Calculations on amorphous C75Si25 at 2.726 g/cm³ with r2SCAN+rVV10 (remark: a learned potential made the glass) yield a modulus of elasticity in tension of 284 GPa, a mean nearest-neighbour bond distance of 1.717 Å, a formation energy of 0.520 eV atom⁻¹ and a pressure of 2.3 GPa.
With r2SCAN with HSE06's shift, we obtain for glassy Sn0.65Zn0.35Ox (remark: a learned potential made the glass) a calculated Tauc gap energy E_T of 2.14 eV and a RI at 633 nm of 2.089.
Calculations on glassy Hf0.84Al0.16O1.92 with r2SCAN with HSE06's shift (remark: a learned potential made the glass) yield a calculated Tauc gap energy E_T of 5.49 eV and a RI at 633 nm of 2.049.
With r2SCAN+rVV10, we obtain for glassy In0.39Sn0.38Ga0.23Ox (remark: a learned potential made the glass) a mass density of 6.485 g/cc, a modulus of elasticity in tension of 116 GPa, a mean coordination of the cations of 5.56, a mean nearest-neighbour bond distance of 2.073 Å and a formation energy of -1.82 eV atom⁻¹.
Calculations on amorphous Hf90Ta10 oxide with r2SCAN with HSE06's shift (remark: a learned potential made the glass) yield a calculated Tauc gap energy E_T of 5.07 eV and a RI at 633 nm of 2.108.
Calculations on amorphous In40Zn39Sn21 oxide with r2SCAN (remark: a learned potential made the glass) yield an ε_s of 15.5.
Calculations on amorphous Si55Mg40Ba5 oxide with r2SCAN+rVV10 (remark: a learned potential made the glass) yield a mass density of 2.841 g/cc, a modulus of elasticity in tension of 74.4 GPa, a mean coordination of the cations of 4.47, a mean nearest-neighbour bond distance of 1.907 Å and a formation energy of -3.00 eV atom⁻¹.
Calculations on amorphous Ta54Hf31Si9Zr6 oxide with r2SCAN (remark: a learned potential made the glass) yield an ε_s of 17.9.
Calculations on glassy Ta0.95Y0.05O2.45 with r2SCAN+rVV10 (remark: a learned potential made the glass) yield a mass density of 7.490 g/cc, a modulus of elasticity in tension of 90.6 GPa, a mean coordination of the cations of 5.68, a mean nearest-neighbour bond distance of 1.977 Å and a formation energy of -3.06 eV atom⁻¹.
Calculations on glassy Hf0.57La0.31Ba0.12O1.72 with r2SCAN+rVV10 (remark: a learned potential made the glass) yield a mass density of 7.697 g/cc, a modulus of elasticity in tension of 104 GPa, a mean coordination of the cations of 6.58, a mean nearest-neighbour bond distance of 2.330 Å and a formation energy of -3.70 eV atom⁻¹.
Calculations on glassy Hf0.73Si0.27O2 with r2SCAN with HSE06's shift (remark: a learned potential made the glass) yield a calculated Tauc gap energy E_T of 5.71 eV and a RI at 633 nm of 1.940.
Calculations on amorphous Ge21P15Te35Se29 with r2SCAN+rVV10 (remark: a learned potential made the glass) yield a mass density of 4.646 g/cc, a modulus of elasticity in tension of 20.0 GPa, an average coordination number of 2.60, a mean nearest-neighbour bond distance of 2.486 Å and a formation energy of -0.00546 eV atom⁻¹.
With r2SCAN with HSE06's shift, we obtain for amorphous Ge29As5Te66 (remark: a learned potential made the glass) a RI at 1550 nm of 4.301.
Calculations on glassy B0.63Al0.21Zn0.16O1.42 with r2SCAN with HSE06's shift (remark: a learned potential made the glass) yield a calculated Tauc gap energy E_T of 5.84 eV and a RI at 633 nm of 1.581.
Calculations on amorphous Al50Si38La12 oxynitride with 12% N with HSE06 (remark: a learned potential made the glass) yield a calculated bandgap with tail states of 4.55 eV.
Calculations on glassy Si0.57Li0.35Zn0.08O1.39 with r2SCAN with HSE06's shift (remark: a learned potential made the glass) yield a calculated Tauc gap energy E_T of 5.75 eV and a RI at 633 nm of 1.557.